formula  symmetry  case  theory  remark  result
rutile O2Ti  P42/mnm  tungsten substitutional on titanium (W_Ti), charge +1, spin 1/2, about D2h symmetry, nucleus: Ti with 6 O at 1.94 to 2.00 Å, 3.6 Å from the atom with the most spin, mean of 4 alike  DFT-HSE06  -  Voronoi spin population of the atom 0.019 electrons; s-projected spin magnetization within the atom's PAW sphere 0.001 electrons; spin-up minus spin-down p occupation in the atom's PAW sphere 0.001 electrons; d-orbital spin population in the atom's PAW sphere 0.018 electrons
CH3NH2/Rh(111) adsorption system  -  -  r2SCAN+rVV10//rev-vdW-DF2  the same calculation in rev-vdW-DF2 missed its lab check on binding energies; the slab's lower magnetic state isn't used  harmonic-oscillator adsorption free energy at 10 Pa, 200 °C -0.25 eV; harmonic-oscillator adsorption free energy at 10 Pa, 300 °C 0.00 eV; harmonic-oscillator adsorption free energy at 10 Pa, 400 °C 0.24 eV
MoOF4/Mo(111) adsorption system  -  -  optB88-vdW//rev-vdW-DF2  the same calculation in rev-vdW-DF2 missed its lab check; some starts fell apart, so it may be short-lived  adsorption energy ΔE_ads (exothermic negative) -4.71 eV; formation energy relative to Mo(s), HF(g), H2O(g) and H2(g) -6.36 eV
atomistic model 4 of SiO2 on the basal planes of 4H-SiC  -  Si atom (bonded to 4 C at 1.78 to 1.92 Å; 1.8 Å from the defect's centre; 1.4 Å into the 4H-SiC from the interface at the C face (000-1) of 4H-SiC) at a C dangling bond (backed by three Si) (charge -1; 0.9 Å into the 4H-SiC from the interface at the C face (000-1) of 4H-SiC) in a stack  r2SCAN ΔSCF on HSE06 geometries  atoms' shifts narrowly missed their lab check; one small model of the interface; the frozen core made Si's shifts 12% too large in test molecules  Si 2p core-level shift relative to the same atom in the defect-free structure -0.98 eV
aqueous cleavage of the Si-N bond of Si(NH2)3-NH2 (a cluster model of silicon nitride) by water (helped by NH4⁺)  -  plus 3 explicit H2O, etchant conc. 1 M, proceeding associatively on a path other than the lowest found  PBE0-D3(BJ)/SMD//B3LYP-D4  this method missed its lab check; ωB97M-V's Si-N barriers are far below those from measured etch rates  largest free energy barrier at 25 °C measured from the reactants or any preceding minimum 44.5 kJ/mol
solid W(C5H5)(CF3)(CO)3 (CF3 has SMILES F[C-](F)F)  -  molecular crystal, space group P1, 1 formula unit per primitive cell, hypothetical packing copied from the Mo analogue  rev-vdW-DF2  this method missed its lab check on differences between like compounds; melting and decomposition are ignored; this method overstates metal-organics' vapor pressures, on average over tenfold; this functional's sublimation energies depend on the pseudopotentials  log10(p_vap/Pa) at 25 °C -0.7; log10(p_vap/Pa) at 50 °C 0.5; log10(p_vap/Pa) at 100 °C 2.6; log10(p_vap/Pa) at 150 °C 4.1; sublimation point at 1 Torr 361 K
wurtzite GaN with B on 12.5% of the cation sites  -  stress-free, one quasi-random Ga42B6N48 cell, uniform polarization reversal through the layered hexagonal structure  DFT (LDA)  not checked against measurements  energy barrier to polarisation reversal, ΔEb 428.9 meV per formula unit; total energy change on polarization reversal with the dopant configuration frozen 0.8 meV per formula unit
hydroxylated monoclinic HfO2(-111), with 2.3 terminal OH and 2.3 bridging OH per nm²  -  F atom (bonded to Cl, and to Hf of the surface) of intact adsorbed ClF3, coverage 0.76 per nm²  r2SCAN+rVV10  partly dissociated, with a bond stretched by over 18%; at best metastable, as a reacted form is lower  internuclear distance of the fluorine-chlorine bond 1.76 angstrom; bond length between adsorbate F and surface Hf 2.34 angstrom; vertical offset Δz from the highest non-H atom of the pre-adsorption surface 0.4 angstrom
Be2Ta3  P4/mbm  -  PBEsol + Boltzmann transport  the same calculation in r2SCAN missed its lab check; the phonons aren't converged; the mean free path is too short for Boltzmann transport to be reliable  a-axis phonon-limited resistivity at 295 K 40.4 μΩ cm; phonon-limited electrical resistivity along c at 295 K 23.0 μΩ cm; direction-averaged phonon-limited resistivity at 295 K 32.3 μΩ cm
m-HfO2(001)/a-SiO2 heterostructure  -  O atom (bonded to 1 H at 0.96 Å, 1 Si at 1.83 Å and 1 Hf at 2.19 Å; bonded to the added H; 0.7 Å into the amorphous SiO2 from the interface) at interstitial H (charge +1; 1.5 Å into the amorphous SiO2 from the interface) in a stack  PBEsol ΔSCF on HSE06 geometries  atoms' shifts narrowly missed their lab check; one small model of the interface  O 1s core-level shift relative to the same atom in the defect-free structure 2.35 eV; initial-state contribution to the O 1s core-level shift relative to the same atom without the defect 1.80 eV; core-hole screening contribution to the O 1s shift with respect to the same atom in the absence of the defect 0.55 eV
AlEt3 adsorbed on dried amorphous SiO2, with strained, exposed Si and 1.4 free OH per nm²  -  coverage 0.69 per nm², reacted: split into AlC4H10 (on O) and C2H5 (on Si), 1 Al-C bond opened  RPBE-D3//r2SCAN+rVV10  the same calculation in r2SCAN+rVV10 missed its lab check; one small patch, and a learned potential made the glass; counts from the monomer, though the vapour can be largely dimers; the surface is metastable, as it has a lower form; other products may be lower  reactive chemisorption energy, gas-phase reference (negative = exothermic) -3.70 eV
Ga DB backed by three As atoms near the GaAs(110)/HfO2 interface  -  0.9 Å into the GaAs from interface 1, its upper (110) face against HfO2  DFT-HSE06  one site in one model; this method missed its lab check  69Ga isotropic hyperfine interaction at the main spin-bearing atom, charge state 0 2035.5 MHz
Ni substituting for Ru at the Σ3 (112)[1-10] symmetric tilt grain boundary in CsCl-type RuAl  -  1.15 solute atoms per nm²  LAK + Landauer transport  the same calculation in r2SCAN missed its lab check on pure metals' clean boundaries; the solute hardly binds there; the solute's site lies off the boundary plane; may not be converged  impurity-induced excess boundary resistance (resistance × area) 0.066 fΩ m²; ASR (area-specific resistance) 0.763 fΩ m²; average reflection probability R 51.0 %; specific Landauer conductance (per unit area) 0.6684 ×10¹⁵ S/m²
HF adsorbed on Al/Rh-terminated RhAl(110)  -  -  optB88-vdW//rev-vdW-DF2  the same calculation in rev-vdW-DF2 missed its lab check  adsorption energy ΔE_ads (exothermic negative) -0.26 eV
vacancy of Hf beside a vacancy of S in free-standing monolayer 1T-HfS2  -  -  r2SCAN+rVV10  not checked against measurements  formation energy when neutral (from hcp Hf and α-S) 8.64 eV; zero-charge formation energy in Hf-rich growth conditions 6.03 eV; zero-charge formation energy in S-rich growth conditions 3.43 eV
a-InGaZnO (In:Ga:Zn = 2:3:1)  -  O atom (neighbours Zn at 1.97 Å (which has 4 O), In at 2.13 Å (5 O), In at 2.25 Å (6 O), In at 2.49 Å (4 O); 2.1 Å from the defect) at an O vacancy (charge +1; the missing O was bonded to 2 In and 1 Ga; nearest metals In at 1.7 Å, Ga at 1.8 Å, In at 2.5 Å, Ga at 2.9 Å and Zn at 3.0 Å)  LAK on r2SCAN geometries  not checked against measurements; a learned potential made the glass; this form is never the stable one in HSE06  isotropic hyperfine interaction constant of the ¹⁷O nucleus -83.0 MHz; smallest-magnitude principal value of the ¹⁷O hyperfine tensor -71.0 MHz; intermediate-magnitude principal component of the oxygen-17 hyperfine interaction -71.0 MHz; ¹⁷O hyperfine coupling Azz (largest-magnitude principal value) -108 MHz
antipolar orthorhombic (Pbca) Hf0.5Zr0.5O2 with Ga on 6.25% of the cation sites and compensating vacancies on 1.56% of the O sites  -  clamped to the polar phase's (001) plane at +1% biaxial strain, in its own lowest orientation, one quasi-random Hf15Zr15Ga2O63 cell  r2SCAN+rVV10  -  effective coordination number (ECN) of O 3.4; mean bond distance of O to its bonded neighbours 2.131 angstrom
(10-10) 180° domain wall in wurtzite Al0.583In0.417N  -  IDB* (zigzag) domain wall, one random supercell of 216 sites, no configurational averaging  r2SCAN+rVV10  -  mean Al bond length inside a domain 1.915 angstrom; mean In bond length inside a domain 2.134 angstrom; mean bond distance around Al atoms at the domain wall 1.907 angstrom; mean bond distance around In atoms at the domain wall 2.128 angstrom
gas-phase reaction WCl5(OH) → WCl5 + OH  -  -  a collision-limit estimate on r2SCAN-D4//PBE0-D3(BJ)  not checked against measurements; spin-orbit coupling is treated only roughly  log10 of the upper limit to the high-pressure-limit rate constant (s⁻¹) at 200 °C -15.5; log10 of the upper limit to the high-pressure-limit rate constant (s⁻¹) at 300 °C -9.7; log10 of the upper limit to the high-pressure-limit rate constant (s⁻¹) at 400 °C -5.7
2H-MoSe2  P63/mmc  Hf on Mo's site, with the pure elements as reservoirs  DFT-HSE06  a lower state may be missing; a hybrid suits this metal reservoir poorly; not checked against measurements  charge-state 0 formation energy (EF at the VB maximum) -0.67 eV
GSFE-curve midpoint (u/b = 0.5, b = 1/6[11-2]) on (111) in random fcc Al0.917Ag0.083  -  segregation not included  PBEsol on r2SCAN geometries  not checked against measurements  generalized stacking fault energy 163 mJ/m²
a-InGaZnO (In:Ga:Zn = 4:2:3)  -  O atom (bonded to 3 In and 1 Ga; 3.55 Å from the defect) at interstitial H (charge -1; as H on metal; nearest metals In at 1.7 Å, In at 2.1 Å, Zn at 2.9 Å, Ga at 3.0 Å and In at 3.1 Å)  LAK on r2SCAN geometries  such values missed their lab check; a learned potential made the glass; usually not the lowest form at this charge  ¹⁷O QCC (C_Q) 1.41 MHz
near-interface trivalent silicon (two Si back bonds, one O back bond), HfO2 on Si(001)  -  0.6 Å into the Si from interface 2, the lower (001) face of Si against HfO2, total charge 0, reaction: Si• + H2 → Si-H + H  RPBE  one path at one site in one model; the released atom ends up bonded, not free; the same calculation in HSE06 missed its lab check  activation barrier in the forward direction 0.74 eV; Ea,rev 0.80 eV; reaction energy -0.05 eV
gaseous TiF4(SMe2)  -  name: (dimethyl sulfide)tetrafluorotitanium  ωB97M-V//ωB97X-D3(BJ)  -  S(3p) character of the hole left by vertical ionisation 77 %; H(1s) character of the hole left by vertical ionisation 10 %; F(2p) character of the hole left by vertical ionisation 6 %; root-mean-square radius of the orbital emptied on vertical ionisation 1.7 angstrom
bare AlN(10-10)  -  band of the rock of CH3 bonded to Si (the 3rd highest in wavenumber of 3 such; one mode per cell) at the reacting site after the step SiMe3(NMe2) → SiMe3* + NMe2*, 0.9 nm² cell  DFT-PBEsol  the product may have lower forms  wave number (harmonic) 753 cm⁻¹
S_Si defect 3.5 Å beneath the Ni-terminated (100) surface of δ-Ni2Si  -  c > a > b cell setting  BEEF-vdW on rescaled rev-vdW-DF2 geometries  the same calculation in rev-vdW-DF2 missed its lab check on pure metals; the clean slab may be magnetic  substitution energy of S for Si (S referenced to gas-phase H2S minus H2, Si to solid Si) 1.72 eV
tetragonal (P42/nmc) HfO2:Er with Er at a cation-site fraction of 6.25% and compensating V_O at an O-site fraction of 1.56%  -  in-plane lattice fixed to the polar phase's (111) plane at 0% biaxial strain, most stable orientation of this phase, one Hf30Er2O63 special quasirandom structure  r2SCAN+rVV10  not checked against measurements; the tetragonal cell is distorted, and is tetragonal only on average  mean electronic dielectric constant 4.70
gaseous CrF⁺  -  quintet, cation of: chromium monofluoride  ωB97X-D3(BJ)  -  Hirshfeld partial charge on chromium 1.25 e; Hirshfeld partial charge on fluorine -0.25 e; Hirshfeld atomic spin population of chromium 3.91; Hirshfeld atomic spin population of fluorine 0.09
electron-induced dipolar dissociation of gaseous Sr(OH)2 into Sr(OH)⁺ and OH⁻  -  -  PBE0-D3(BJ)//ωB97X-D3(BJ)  not checked against measurements  thermodynamic threshold energy at 0 K 7.78 eV
Si-N bond breaking by H2O (H3PO4-assisted, aqueous, Si3N4 cluster model SiF3-NHSiH3)  -  3 additional explicit water molecules, 1 M etchant, associative mechanism  ωB97M-V/C-PCM//B3LYP-D4  this method missed its lab check; ωB97M-V's Si-N barriers are far below those from measured etch rates  largest free energy barrier at 25 °C measured from the reactants or any preceding minimum 53.2 kJ/mol; log10 of the Eyring rate constant per bond (s⁻¹) at 25 °C and 1 M etchant 3.5
amorphous Al2SiO5  -  reaction Si-O + HF → Si-F + H-O of one molecule with one Si-O bond, at one 1.61 Å bond picked for a low product, with the attacked Si bonded to 4 O, and the leaving O to 1 Si and 1 Al at an angle of 155° to the bond  r2SCAN+rVV10  this method missed its lab check on reaction energies; a learned potential made the glass; other bonds change too; the search is unsure in glasses with a metal; the molecule splits at another bond first  reaction free energy ΔG (T = 25 °C, p = 1 bar for each gas) -0.67 eV; reaction free energy ΔG (T = 400 °C, p = 1 bar for each gas) -0.07 eV; reaction free energy ΔG (T = 900 °C, p = 1 bar for each gas) 0.69 eV
gas-phase reaction Al(CH2CHCH2)I2 → AlHI2 + CH2CCH2  -  -  r2SCAN+rVV10//PBE0-D3(BJ)  the same calculation in ωB97M-V missed its lab check on main-group barriers; the saddle lies below the separated products  ΔH‡ at 298 K for one step 170.2 kJ/mol